Simulation summary

compound & space group & system & method & remark & result \\
\hline
W5Mo3 & P4/mmm & (110) surface, 6.7 Å film & r2SCAN & doubtful & density of states within about 0.2 eV of the Fermi level 0.858 states/eV per atom \\
Sc3CP & Cmcm & - & HSE06 & - & density of states within about 0.2 eV of the Fermi level 0.508 states/eV per atom \\
Nb6Mo5Cu & Immm & (001) surface, 6.7 Å film & r²SCAN+SOC & - & density of states within about 0.2 eV of the Fermi level 1.060 states/eV per atom \\
V2IrTe6 & C2/m & (110) surface, 7.7 Å film & PBEsol & - & density of states within about 0.2 eV of the Fermi level 0.749 states/eV per atom; largest spin moment on one atom 0.000 μB \\
La2PdAl2 & C2/m & (001) surface, 9.2 Å film & PBEsol & - & density of states within about 0.2 eV of the Fermi level 1.069 states/eV per atom \\
GdScSi & I4/mmm & - & r2SCAN & - & density of states within about 0.2 eV of the Fermi level 0.448 states/eV per atom; spin polarisation near the Fermi level 51.81 %; largest spin moment on one atom 7.023 μB \\
BaRh2GaAs & I4mm & (100) surface, 4.2 Å film & MVS & - & density of states within about 0.2 eV of the Fermi level 0.579 states/eV per atom \\
Y2ScAu & Imm2 & (010) surface, 10.2 Å film & LDA & - & density of states within about 0.2 eV of the Fermi level 1.719 states/eV per atom \\